Calculated properties

[r2SCAN meta-GGA] Ge(TeO3)2 in P21/c, No. 14: distance to the next valence band = 0.00 eV
[r2SCAN meta-GGA] RbCuSb2Se4·H2O in Pnma, No. 62: distance to the next valence band = 0.00 eV
[r2SCAN+rVV10] C12H12BrP in C2/m, No. 12: distance to the next valence band = 0.01 eV
[r2SCAN+rVV10] germanium tetrabromide in P21/c, No. 14: distance to the next valence band = 0.00 eV
[r2SCAN meta-GGA] NaTl3Cr2O8 in P-3m1, No. 164: distance to the next valence band = 0.30 eV
[r2SCAN meta-GGA] LiBaB9O15 in R3c, No. 161: distance to the next valence band = 0.00 eV
[r2SCAN+U] CoO2H in R-3m: distance to the next valence band = 0.52 eV
[r2SCAN+rVV10] BiAsS3 in Pnma: distance to the next valence band = 0.00 eV
[r2SCAN+rVV10] CsLiZnPo2 in I-4m2, No. 119: distance to the next valence band = 0.00 eV
[r2SCAN meta-GGA] Sc3TaO7 in C2221: distance to the next valence band = 0.14 eV
[r2SCAN meta-GGA] CsP4N7 in Pnma, No. 62: distance to the next valence band = 0.00 eV
[r2SCAN meta-GGA] Y6CdSi2S14 in P3, No. 143: distance to the next valence band = 0.02 eV
[r2SCAN meta-GGA] LaCu3Se3 in P-31m, No. 162: distance to the next valence band = 0.00 eV
[r2SCAN meta-GGA] LiMg2TcN4 in Pmn21: distance to the next valence band = 0.00 eV
[r2SCAN+rVV10] LiCa2LaTe4 in P2/m, No. 10: distance to the next valence band = 0.00 eV
[r2SCAN meta-GGA] La3AuO6 in P2/m: distance to the next valence band = 0.15 eV
[r2SCAN meta-GGA] LiPbInO4 in Imma: distance to the next valence band = 0.02 eV
[r2SCAN+rVV10] Fr2LiYBr6 in Fm-3m, No. 225: distance to the next valence band = 0.00 eV
[r2SCAN meta-GGA] Zn2GeAs4 in Pnma, No. 62: distance to the next valence band = 0.04 eV
[r2SCAN+rVV10] K2PbZnCl6 in R-3, No. 148: distance to the next valence band = 0.83 eV
[r2SCAN meta-GGA] barium calcium carbonate in C2/c, No. 15: distance to the next valence band = 0.38 eV
[r2SCAN meta-GGA] RbTlCa2F6 in Fm-3m, No. 225: distance to the next valence band = 0.70 eV
[r2SCAN+rVV10] Fr2NaTlCl6 in Fm-3m, No. 225: distance to the next valence band = 0.00 eV
[r2SCAN meta-GGA] RbSr2AtO6 in R-3, No. 148: distance to the next valence band = 0.03 eV
[r2SCAN meta-GGA] KAgHfSeS2 in P21/m: distance to the next valence band = 0.62 eV
[r2SCAN+rVV10] KAg3HfS4 in P-43m, No. 215: distance to the next valence band = 0.00 eV
[r2SCAN meta-GGA] Cs6PbF8 in R-3: distance to the next valence band = 0.85 eV
[r2SCAN+rVV10] Ba3ThSe7 in Imm2, No. 44: distance to the next valence band = 0.08 eV
[r2SCAN meta-GGA] In3Al2F9 in R-3c, No. 167: distance to the next valence band = 0.00 eV
[r2SCAN meta-GGA] K3Sc(BO3)2 in P-3m1, No. 164: distance to the next valence band = 0.28 eV
[r2SCAN meta-GGA] lanthanum hypophosphite in P-1, No. 2: distance to the next valence band = 0.22 eV
[r2SCAN meta-GGA] BaZn3ScGaO7 in P63mc: distance to the next valence band = 0.00 eV